At the r2SCAN with spin–orbit coupling + Boltzmann transport level, MgZn2-type LuOs₂ (remark: the same calculation in r2SCAN missed its lab check; the mean free path is too short for Boltzmann transport to be reliable) shows an electrical resistivity due to phonon scattering at 373 K, current along a of 199 micro-ohm cm, a ρ_ph along the c axis at 373 K of 88.9 micro-ohm cm and a direction-averaged phonon-limited resistivity at 373 K of 141 micro-ohm cm.

According to transition-state theory on RPBE with PBEsol's prefactor, a single Cu adatom at a close-packed step of Rh(100) (remark: the same calculation in r2SCAN+rVV10 missed its lab check on barriers; the prefactor is assumed, and may be tenfold off) has an exchange rate per path for step descent at 25 °C of 1.9e-09 s⁻¹, an exchange rate per path for step descent at 100 °C of 3.6e-05 s⁻¹, an exchange rate per path for step descent at 250 °C of 2.7 s⁻¹ and an exchange rate per path for step descent at 400 °C of 1400 s⁻¹.

According to r2SCAN+rVV10, CF3COOH adsorbed on TiN (100), bare (1.16 nm² periodic slab model) has a change in the cell's dipole moment on adsorption (positive if its positive end points outward) of -0.63 e Å, a ΔΦ of 0.95 eV, a ΔZPE for adsorption of -0.04 eV and a harmonic-limit adsorption entropy at 250 °C, 1 bar of -195 J/(mol K).

At the B3LYP-D4/C-PCM level, the transition state in the aqueous cleavage of the In-N bond of [In(OH)3-NH2]⁻ (a cluster model of InN in an alkali) by acid hydrolysis with H3O⁺ (3 further explicit waters, etchant at 1 mol/L, hydrolysis; at this point: In-N breaks) shows an In-N bond distance (bond to the leaving group) of 2.985 Å and a magnitude of the unstable-mode frequency of 164 cm⁻¹.

According to HSE06 at r2SCAN's lattice, a N–N defect pair (N_O–N_O) in IGZO (InGaZnO₄) (space group No. 10) (Ga and Zn ordered in rows, charge -1, C1 symmetry, local vibrational mode: the 2nd highest of 2) (remark: its lab check passed, but had no case like this; may lie within the host's longitudinal optical band) has a harmonic wavenumber ν̃ of 716 cm⁻¹.

At the PBEsol level, tetragonal P42/nmc HfO₂ with Tb substituting 12.5% of the cation sites and charge-compensating vacancies on 3.12% of the O sites (relaxed lattice parameters and positions (zero stress), one Hf₂₈Tb₄O₆₂ SQS, no configurational averaging) (remark: not checked against measurements; the tetragonal cell is distorted, and is tetragonal only on average) shows a shortest lattice parameter of the pseudocubic cell of 5.106 Å, an intermediate-length cell edge in the pseudocubic setting of 5.108 Å and a largest of the three pseudocubic cell lengths of 5.127 Å.

At the optB88-vdW//rev-vdW-DF2 level, AlHI* → AlI* + H* on Al/Co-terminated CoAl(110) (remark: this method puts whole depositions too far uphill) shows a reaction energy with each species adsorbed separately of -0.16 eV.

At the r2SCAN+rVV10 level, 2H-WSe₂ (space group P63/mmc) with V replacing 3.12% of the W atoms (5.0×10²⁰ cm⁻³) (charge-neutral periodic doped supercell of the layered bulk, at the pristine r2SCAN+rVV10 lattice parameters) (remark: not checked against measurements; rough, as the carriers share unlike valleys) shows a direction-averaged linear strain of the lattice at zero stress of -0.111 %, a relative change in lattice parameter c on relaxing the cell of -0.546 %, a relative linear expansion perpendicular to c expected on cell optimization of 0.106 %, a solute lattice expansion coefficient (linear strain per solute number density) of -2.21 Å3 and a theoretical lattice-strain contribution to the doping-induced band gap change of -0.027 eV.

According to r2SCAN+rVV10, isolated Co atom on a suspended pristine 1T-PtSe₂ monolayer (adatom binding site, substrate supercell of 48 atoms) (remark: the spin state depends on the k-mesh) has a HOMO level, with the atom-side vacuum level as zero of -4.66 eV and a LUMO energy referenced to vacuum at the atom-bearing face of -4.38 eV.

According to rev-vdW-DF2//r2SCAN+rVV10, the reaction O-H* + SiH(NMe2)3 → O-SiH(NMe2)2* + HNMe2 (first ligand exchange) on hydroxylated monoclinic ZrO2(-111), with 4.5 bridging OH per nm² (1.33 nm² cell) (remark: not checked against measurements) has an energy of the separated products relative to the separated reactants of -0.50 eV, an energy change from the separated reactants to the separated products, at the energetically preferred site found of -1.37 eV, a reaction energy to the adsorbed product state, referenced to the separated reactants, before desorption of -0.97 eV and a desorption energy of the volatile product of 0.47 eV.

According to scalar-relativistic r2SCAN, a two-atom system of uncharged Be and Xe in free space (Φ = V/V_C, with V_C the bare-nucleus Coulomb repulsion, lowest electronic state found) (remark: not checked against measurements) has a screening function at r = 2.6 Å of 0.000507, a screening function at r = 2.8 Å of 0.000336, a screening function at r = 3 Å of 0.000217, a screening function at r = 3.25 Å of 0.000118, a screening function at r = 3.5 Å of 5.82e-05 and a screening function at r = 3.75 Å of 2.35e-05.

At the B2GP-PLYP-D3(BJ)//ωB97X-D3(BJ) level, the gas-phase ion-pair formation e⁻ + SiH2MeCl → SiHMeCl⁺ + H⁻ + e⁻ (remark: not checked against measurements) shows a minimum energy thermochemically required for the reaction at 0 K of 10.53 eV.

According to PBE0-D3(BJ), gaseous CoCp(CO)(PH3) has a dipole moment of the molecule, μ of 2.46 D, an E(HOMO) of -5.40 eV, a theoretical HOMO–LUMO gap of 4.64 eV, a ZPE of 319.3 kJ/mol, a standard molar entropy S°_m(298 K) of 407 J/(mol K) and a harmonic wavenumber of the strongest infrared band of 2067 cm⁻¹.

According to r2SCAN+rVV10//rev-vdW-DF2, the reaction Al(CH3CH(CH2)CH3)(CH3CH(CH3)O)* → Al(CH3CH(CH3)O)* + CH3CH(CH2)CH3* on Al-terminated Al3Ti(110) (remark: the same calculation in rev-vdW-DF2 missed its lab check) has an activation energy from the adsorbed reactant of 1.11 eV.

At the rev-vdW-DF2//r2SCAN+rVV10 level, MoO₂Cl₂ on an initially clean (10-10) surface of GaN (molecular adsorption, coverage 1.01 nm⁻²) (remark: not checked against measurements; partly dissociated, with a bond stretched by over 18%; at best metastable, as a reacted form is lower in r2SCAN+rVV10) shows an adsorption energy, defined as E(adsorbate/surface) − E(surface) − E(free adsorbate) of -2.60 eV.

According to TASK, near-interface oxygen vacancy in a-ZrO₂/a-SiO₂ (interface 1, depth 2.7 Å into a-ZrO₂, 3 zirconium neighbors) (remark: one site in one model; shallow levels aren't counted; includes a wider rearrangement of the stack; a lower structure may be missing) has a most stable defect charge state with the Fermi energy at the amorphous ZrO₂ valence-band edge of 2 e and an equilibrium defect charge in the n-type limit, E_F = E_C of amorphous ZrO₂ of 0.00 e.

According to ωB97M-V//ωB97X-D3(BJ), the gas-phase dissociation MoH(CO)5⁺ → MoH(CO)4⁺ + CO (remark: not checked against measurements; far from the other functionals) has an E_diss at 0 K of 1.39 eV.

At the r2SCAN level, a H–Pd defect pair (Hᵢ–Pd_Si) in diamond cubic silicon (space group No. 227) (charge -1, C1 but nearly Cs symmetry, atom: the defect's H, with 1 Pd as neighbours) (remark: the structure may be metastable in r2SCAN; the ground state's spin is unsure) shows an Einstein frequency along the stiffest axis (all other atoms fixed) of 1837 cm⁻¹, a single-atom vibrational frequency along the axis of intermediate stiffness with all other atoms frozen of 379 cm⁻¹ and an Einstein-oscillator wavenumber ν̃_E for one atom vibrating along its axis of smallest force constant in an otherwise rigid lattice of 262 cm⁻¹.

According to transition-state theory on RPBE with r2SCAN+rVV10's prefactor, a single Cu adatom on Ru(0001) with Ni in a quarter of its top layer (remark: not checked against measurements; the added element's arrangement is assumed; only a scale, as the barrier is under 3 kT) has an adatom hop rate per path along the easy diffusion direction at 100 °C of 1.1e+11 s⁻¹, an adatom hop rate per path along the easy diffusion direction at 250 °C of 2.5e+11 s⁻¹ and an adatom hop rate per path along the easy diffusion direction at 400 °C of 4e+11 s⁻¹.

At the r2SCAN level, an extra Mn atom in amorphous SiO2 (charge 0, mean over cells' lowest sites) (remark: not checked against measurements; a learned potential made the glass) shows a solution energy referenced to bulk Mn of 2.31 eV and a solution energy relative to an isolated Mn atom of -0.91 eV.

At the DD-RSH-CAM level, Ge replacing W (Ge_W) in 2H-tungsten diselenide shows a lowest stable net charge of -2 e.

At the RPBE level, a N monomer on Mo(110) (remark: not checked against measurements) shows an E_ad, free-atom reference (negative for exothermic adsorption) of -6.488 eV.

At the HSE06 level, Nb replacing Si (Nb_Si) in 3C-silicon carbide (Δμ_i = 0 for all elements, relative to the elemental phases) (remark: a hybrid suits this metal reservoir poorly; not checked against measurements) shows a formation energy ΔE_f with the Fermi level at the center of the bandgap of 2.35 eV, an equilibrium charge state for a mid-gap Fermi level of 1 e and a formation energy in the +1 charge state with the Fermi level at the valence band maximum of 1.23 eV.

At the HSE06 on r2SCAN geometries level, an H atom (neighbours Zn at 1.68 Å (which has 3 O), Ga at 2.08 Å (4 O); nearest O at 2.41 and 2.53 Å; H at 1.52 Å) with the most spin in its sphere at an O vacancy holding two H (charge +1; as two H on metals; the missing O was bonded to 2 Ga and 1 Zn; nearest metals Ga at 2.0 Å, Zn at 2.0 Å, Ga at 2.4 Å, Zn at 3.1 Å and Ga at 3.2 Å) in amorphous oxide of Ga and Zn in the atomic ratio 1:1 (remark: a learned potential made the glass; the structure isn't a minimum in HSE06; this form is never the stable one in HSE06) shows a s-orbital spin population in the atom's PAW sphere of 0.161 electrons.